- FeCoNi2 in Pmmm, (110) surface, 4.0 Å film: PBE electron work function 5.06 eV
- BaCr₂As₂(101) in I4/mmm, No. 139, 11.5-Å-thick slab: PBEsol (remark: not the ground state) surface energy σ 1.07 J/m^2
- CaMg₂Sb₂(0001) in P3̄m1, No. 164, 22.4-Å-thick slab: PBE ionization potential 3.58 eV
- GeSi₅C₅Sn in P3m1, No. 156, aluminum-on-silicon substitution (site 1 of 5), 1 out of 20: vdW-DF-C09 average DOS within approximately ±0.4 eV of the Fermi level 0.095 states/eV per atom
- CdH2O2 in P-3m1, sheet, 4 layers: r2SCAN E_vac − E_CBM 2.07 eV
- Tl₃NS₃ in R3m, No. 160: PET-MAD-S 1.6 (machine-learned potential) G_VRH 7.20 GPa, Hill-averaged Young's modulus 19.36 GPa, elastic stiffness constant C11 38.42 GPa, elastic stiffness constant C12 18.73 GPa, elastic stiffness constant C13 8.74 GPa, elastic stiffness constant C33 38.60 GPa
- LiC12 in P6/mmm: LDA average DOS within approximately ±0.4 eV of the Fermi level 0.123 states/eV per atom
- Li₄Nb₃Mn₃Te₂O₁₆ in Cm, No. 8, neutral manganese-on-lithium antisite defect (site 4 of 4), simulation box of 28 atoms: PBE (remark: not the ground state) total magnetization of the cell 19.98 μB, largest on-site spin moment 3.998 μB
- CuAl₃(010) in C2/m, No. 12, 5.6-Å-thick slab: PBEsol calculated electronic band gap 0.00 eV
- SnSi₄C₃Ge₂ in P3m1, No. 156, neutral silicon-on-germanium antisite defect (3-fold site), pure-element reservoirs, 30-atom supercell: PET-OMAD-S (machine-learned potential) defect formation energy -0.20 eV
- ordered Ga₀.₆Al₀.₄As₀.₆Sb₀.₄(100) in I4̄m2, No. 119, 8.4-Å-thick slab: SCAN E_vac − E_CBM 4.10 eV
- MgCd2Zn2Te5 in Imm2: SevenNet-l3i5 (machine-learned potential) formation energy from the elements -0.55 eV/atom
- Au₃NbSe₃S in R3m, No. 160, tungsten-on-niobium substitution, 1 out of 4: PBE (remark: doubtful) total magnetization of the cell 0.470 μB, largest on-site spin moment 0.170 μB
- strontium lanthanum gallate (SrLaGaO₄) in I4mm, No. 107, (100) surface plane, 9.6-Å-thick slab: HSE06@PBE calculated smallest direct gap 4.117 eV
- thallium indium sulfide-III(112̄0), 9.6-Å-thick slab: LDA E_vac − E_CBM 4.22 eV
- LaPd2As2 in I4/mmm, (100) surface, 10.6 Å film: r2SCAN+SOC (remark: doubtful: it includes the strain energy of another functional's geometry) surface energy σ 1.10 J/m^2
- ordered AlP₀.₅Sb₀.₅(112̄0) in P3m1, No. 156, 4.1-Å-thick slab: HSEsol calculated smallest direct gap 2.505 eV
- diantimony tritelluride (Sb₂Te₃) in R3̄m, No. 166, two-dimensional (2D) nanosheet, 2 monolayers: PBE+D3(BJ) cleavage energy Ecl 0.49 J/m^2
- niobium(IV) selenide (NbSe₂) in P6₃/mmc, No. 194, two-dimensional (2D) nanosheet, 3 monolayers: r2SCAN average DOS within approximately ±0.2 eV of the Fermi level 0.838 states/eV per atom
- YIn₂GaN₄ in Cm, No. 8, neutral gallium vacancy defect, simulation box of 32 atoms: HSEsol (remark: doubtful) calculated largest eigenvalue gap in the neighborhood of the Fermi level 1.044 eV
- HfZrN2 in P4/mmm: PBE average DOS within approximately ±0.2 eV of the Fermi level 0.303 states/eV per atom, average Fermi velocity 10.21 10⁵ m/s
- In₃P₂Sb in Imm2, No. 44: HSEsol calculated electronic band gap 0.50 eV
- SrCa2F6 in P-3m1, (10-10) surface, 6.8 Å film: PBEsol surface energy σ 0.69 J/m^2
- TaW₃Si₈(010) in Cmmm, No. 65, 7.9-Å-thick slab: LDA calculated electronic band gap 0.00 eV
- ordered ZrGe₀.₅Si₀.₅O₄ in I4̄, No. 82, neutral oxygen vacancy defect (next to 1 Si), pure-element reservoirs, 24-atom supercell: PBEsol (remark: doubtful: it includes the strain energy of another functional's geometry) defect formation energy 5.90 eV
- wurtzite AlP in P63mc, (10-10) surface, 16.8 Å film: PBE surface energy σ 0.79 J/m^2
- TiNi₂Al₃ in P3̄m1, No. 164, neutral aluminum vacancy defect (next to 6 Al and 6 Ni), pure-element reservoirs, 24-atom supercell: RPBE (remark: doubtful: it includes the strain energy of another functional's geometry) defect formation energy 1.67 eV
- Ge₄Si₃C(112̄0) in P3m1, No. 156, 7.6-Å-thick slab: PW91 ionization potential 4.74 eV
- Sn₃S₂Se₄ in Cm, No. 8, two-dimensional (2D) nanosheet, 1 ML: LDA calculated smallest direct gap 0.745 eV
- La3Al2GaO9 in P-3m1, neutral Al vacancy, 45-atom cell: PBE (remark: doubtful) total magnetization of the cell 3 μB
- BiSbTe₃, neutral bismuth-on-antimony antisite defect in a sheet, simulation box of 20 atoms: HSE06@PBE ionization potential 5.30 eV
- Ge₂BiSb₃Te₈ in P1, No. 1, neutral bismuth-on-antimony antisite defect (next to 3 Sb and 3 Te), simulation box of 28 atoms: PBEsol mean outward displacement of first-shell atoms from the defect site 0.056 angstrom, maximum host-atom displacement 0.145 angstrom